Simulation summary

AgCd2AlTe4 (I-42m) by the study of doping limits (r²SCAN+rVV10, against HSE06's band edges) => p-type dopability limit above the valence band edge 0.37 eV, n-type Fermi-level pinning position below the conduction band edge 0.66 eV, lower of the two doping limits, each measured into the gap from its band edge 0.37 eV
Ba2ZnTeO6 (Fm-3m) by hybrid DFT (HSE06) (remark: without LO-TO splitting) => highest Γ-point phonon frequency 732 cm⁻¹
Ba3SrRu2O9 (C2/c) by DFT (r2SCAN) => B0 95 GPa
La2Ni3Ge5 (Ibam) by DFT (r2SCAN) => magnetic moment per atom 0.00 μ_B/atom